Task: estimate the r2SCAN meta-GGA result for nickel at the manganese position in Rh₂MnS₄ (I4₁/amd, #141) (1 out of 4).
Answer: cell spin magnetic moment 3 μ_B and maximum spin magnetic moment on a single atom 4.170 μ_B

Task: estimate the HSEsol result for Pd2InF8 (C2/m).
Answer: density of states N(E) averaged over approximately E_F ± 0.4 eV 0.103 states/eV per atom

Q: What does r²SCAN+rVV10 give for Mo₂WS₃Se₃ (P3m1, #156)?
A: The calculated max. energy gap near E_F is 0.888 eV and the calculated electronic gap between occupied and empty levels is 0.888 eV.

Q: What does HSE06 hybrid DFT give for the AlZnPdTi (110) surface (F4̄3m, #216) (8.7-Å-thick slab)?
A: The density of states N(E) averaged over approximately E_F ± 0.2 eV is 0.256 states/eV per atom.

Task: estimate the vdW-DF3-opt2 result for palladium at the tin position in delta-SnAu (P6₃/mmc, #194) (Pd doping level: 25%).
Answer: density of states N(E) averaged over approximately E_F ± 0.4 eV 0.465 states/eV per atom

Q: What does OFR2 give for GaRh₆Zr (P4/mmm, #123)?
A: The calculated E_gap is 0.00 eV.

Task: estimate the DFT-LDA result for the ordered Bi₂Se₀.₅Te₂.₅ (010) surface (C2/m, #12) (6.5-Å-thick slab).
Answer: work function φ 4.34 eV

Task: estimate the r2SCAN meta-GGA result for Ti3Ir2RhIn3 (P-62m).
Answer: calculated E_gap 0.00 eV

Task: estimate the r2SCAN meta-GGA result for the Nb₂SnBaO₈ (100) surface (C2/m, #12) (9.0-Å-thick slab).
Answer: calculated E_gap 1.90 eV

Task: estimate the HSE06 hybrid DFT result for FeLa₃C₃ (Cmcm, #63).
Answer: density of states N(E) averaged over approximately E_F ± 0.4 eV 0.322 states/eV per atom, degree of spin polarisation around E_F 9.09 % and maximum spin magnetic moment on a single atom 1.754 μ_B

Task: estimate the HSE06 hybrid DFT result for a neutral aluminum antisite on the silicon site in Al₆CoSi₂ (P31m, #157) (calculated in a cell of 27 atoms).
Answer: density of states N(E) averaged over approximately E_F ± 0.4 eV 0.200 states/eV per atom

Q: What does r2SCAN meta-GGA give for a neutral vacancy on the scandium sublattice in BiSc₄Sb₂ (I4̄2d, #122) (vs. pure elements, 28 atoms/cell)?
A: The E_f is 1.00 eV.

Task: estimate the HSE06 hybrid DFT result for bismuth at the lead position in PbY₃C (Pm3̄m, #221) (1 out of 8).
Answer: density of states N(E) averaged over approximately E_F ± 0.4 eV 0.407 states/eV per atom

Q: What does r2SCAN meta-GGA give for a film with its surfaces parallel to the (110) planes of AlAu₂Ti (roughly 9 Å in thickness, outermost Al sites occupied by Tl)?
A: The work function φ is 4.27 eV.

Q: What does GGA-PBEsol give for the (010) surface of MgPb3S3Se (Cm) (10.2 Å film)?
A: The electron affinity is 4.00 eV.

Q: What does DFT-LDA give for phosphorus at the sulfur position (site 2 of 4) in V₂WNbS₈ (Imm2, #44) (1 out of 16)?
A: The density of states N(E) averaged over approximately E_F ± 0.4 eV is 0.478 states/eV per atom, the cell spin magnetic moment is 0.006 μ_B and the maximum spin magnetic moment on a single atom is 0.001 μ_B.

Q: What does WC give for the AlPtRhMn (110) surface (F4̄3m, #216) (6.4-Å-thick slab)?
A: The work function φ is 4.81 eV.

Task: estimate the r²SCAN+SOC result for Hg₂CdSe₃ (Cc, #9) (remark: doubtful: it includes the strain energy of another functional's geometry).
Answer: formation enthalpy -0.44 eV per atom

Q: What does r2SCAN meta-GGA give for Zn₈AuAg₃Zr₄ (Imm2, #44)?
A: The theoretical density is 8.609 g/cm³, the average nearest-neighbor distance ⟨d_NN⟩ is 2.729 Å, the lattice parameter along the a axis is 6.388 Å, the unit-cell edge length b is 8.763 Å, the lattice constant c is 9.707 Å and the avg. distance from Au to its 12 NNs is 2.890 Å.

Q: What does DFT-LDA give for Cs3Au2I (C2/c) (remark: doubtful: it includes the strain energy of another functional's geometry)?
A: The formation enthalpy is -0.62 eV per atom.

Task: estimate the r2SCAN meta-GGA result for the (11-20) surface of PbMn2O6 (P-31m) (7.4 Å film) (remark: not the ground state).
Answer: specific surface energy 1.29 J/m²

Task: estimate the r2SCAN meta-GGA result for the (11-20) surface of SrMg2F6 (P-31m) (7.9 Å film).
Answer: electron affinity 1.85 eV

Q: What does DFT-LDA give for AlNiP (F4̄3m, #216)?
A: The density of states N(E) averaged over approximately E_F ± 0.2 eV is 0.187 states/eV per atom and the ⟨v_F⟩ is 5.084 10⁵ m/s.

Q: What does GGA-PBEsol give for Ce substituting for Zr in Ruddlesden-Popper Ba2ZrO4 (I4/mmm) (1 in 5)?
A: The calculated max. energy gap near E_F is 2.501 eV and the calculated electronic gap between occupied and empty levels is 2.501 eV.